Computed values

tetragonal Pd₂RhY₃ (P4/mmm, tetragonal)
functional: DFT (r2SCAN)
imaginary part of the interband dielectric function at 0.5 eV: 45
imaginary part of the interband dielectric function at 0.75 eV: 16
imaginary part of the interband dielectric function at 1 eV: 17
imaginary part of the interband dielectric function at 1.25 eV: 15
imaginary part of the interband dielectric function at 1.5 eV: 13
imaginary part of the interband dielectric function at 2 eV: 8.6

hexagonal Al₃CoSc₃Si₂ (P6̄2m, hexagonal)
functional: DFT (r2SCAN)
imaginary part of the interband dielectric function at 3 eV: 19
imaginary part of the interband dielectric function at 5 eV: 9.1

tetragonal In₄Au₃Ba (P4/mmm, tetragonal)
functional: DFT (r2SCAN)
imaginary part of the interband dielectric function at 3 eV: 9.4
imaginary part of the interband dielectric function at 5 eV: 3.7

SrCaMgGa (F-43m)
functional: DFT (r2SCAN)
imaginary part of the interband dielectric function at 3 eV: 4.9
imaginary part of the interband dielectric function at 5 eV: 2.8

tetragonal Zn₄NbHf₅ (P4/mmm, tetragonal)
functional: DFT (r2SCAN)
imaginary part of the interband dielectric function at 3 eV: 16
imaginary part of the interband dielectric function at 5 eV: 10

tetragonal SnGa₃Au₄Sr₂ (P4̄m2, tetragonal)
functional: DFT (r2SCAN)
imaginary part of the interband dielectric function at 3 eV: 5.4
imaginary part of the interband dielectric function at 5 eV: 5.9

tetragonal InPd₉Ti₂ (P4/mmm, tetragonal)
functional: DFT (r2SCAN)
imaginary part of the interband dielectric function at 3 eV: 22
imaginary part of the interband dielectric function at 5 eV: 6.1

monoclinic Zn₂PtSr₂ (C2/m, monoclinic)
functional: DFT (r2SCAN)
imaginary part of the interband dielectric function at 0.5 eV: 65
imaginary part of the interband dielectric function at 0.75 eV: 42
imaginary part of the interband dielectric function at 1 eV: 30
imaginary part of the interband dielectric function at 1.25 eV: 21
imaginary part of the interband dielectric function at 1.5 eV: 16
imaginary part of the interband dielectric function at 2 eV: 11

orthorhombic AlLu (Pbcm, orthorhombic)
functional: DFT (r2SCAN)
imaginary part of the interband dielectric function at 0.5 eV: 73
imaginary part of the interband dielectric function at 0.75 eV: 50
imaginary part of the interband dielectric function at 1 eV: 43
imaginary part of the interband dielectric function at 1.25 eV: 32
imaginary part of the interband dielectric function at 1.5 eV: 30
imaginary part of the interband dielectric function at 2 eV: 20

cubic EuSe (europium(II) selenide) (Pm3̄m, cubic)
functional: r2SCAN+rVV10
imaginary part of the interband dielectric function at 0.5 eV: 13
imaginary part of the interband dielectric function at 0.75 eV: 8.6
imaginary part of the interband dielectric function at 1 eV: 6.8
imaginary part of the interband dielectric function at 1.25 eV: 3.9
imaginary part of the interband dielectric function at 1.5 eV: 1.5
imaginary part of the interband dielectric function at 2 eV: 0.87

orthorhombic NiNbGe (Pnma, orthorhombic)
functional: DFT (r2SCAN)
imaginary part of the interband dielectric function at 3 eV: 15
imaginary part of the interband dielectric function at 5 eV: 11

rhombohedral SnAu₄MgSc₂ (R3̄m, rhombohedral)
functional: DFT (r2SCAN)
imaginary part of the interband dielectric function at 3 eV: 12
imaginary part of the interband dielectric function at 5 eV: 7.3